First-principles data

Ca₂HfZrO₆ in P4₂/n, No. 86 by G0W0 with spin-orbit coupling → calculated bandgap 6.36 eV